Simulation summary

compound  symmetry  functional  result
H<sub>7</sub>Rb<sub>3</sub>W  Fmm2  r2SCAN meta-GGA  splitting between the top valence band and the next same-spin band 0.00 eV
AlNiO<sub>4</sub>Zn  C2/c  r2SCAN+U  splitting between the top valence band and the next same-spin band 0.85 eV
Ba3Fe2O5Te  P4/mmm  r2SCAN meta-GGA  splitting between the top valence band and the next same-spin band 0.00 eV
IrLa<sub>3</sub>O<sub>7</sub>  Cmcm  r2SCAN meta-GGA  splitting between the top valence band and the next same-spin band 0.00 eV
Ra2MnThO6  Fm-3m  r2SCAN+U  splitting between the top valence band and the next same-spin band 0.00 eV
Br<sub>6</sub>Cs<sub>2</sub>KPu  Fm-3m  r2SCAN+rVV10  splitting between the top valence band and the next same-spin band 0.23 eV; absolute energy difference between the majority- and minority-spin VBMs 1.95 eV
NbSeS  R3m  r2SCAN+rVV10  splitting between the top valence band and the next same-spin band 0.14 eV
Co<sub>2</sub>O<sub>8</sub>PaRe  Cmmm  r2SCAN+U  splitting between the top valence band and the next same-spin band 0.03 eV
CaMgMnO4F  C2/c  r2SCAN+U  splitting between the top valence band and the next same-spin band 0.13 eV
Cu<sub>3</sub>F<sub>12</sub>K<sub>2</sub>Ru  C2  r2SCAN meta-GGA  splitting between the top valence band and the next same-spin band 0.58 eV
MnAl2Se2S2  C2  r2SCAN meta-GGA  splitting between the top valence band and the next same-spin band 0.13 eV
CoO<sub>8</sub>RbS<sub>2</sub>  C2/m  r2SCAN+U  splitting between the top valence band and the next same-spin band 0.06 eV